Simulation summary

At the LDA level, a neutral Mo vacancy in WMo2Si6 in C222 (36-atom cell, from the pure elements) (remark: doubtful: it includes the strain energy of another functional's geometry) shows an E$_{form}$ of 3.1 eV.
According to vdW-DF-cx, the (100) surface of ZrO2 in P42/nmc (3.6 Å film) has a valence band maximum below the vacuum level of 6.2 eV.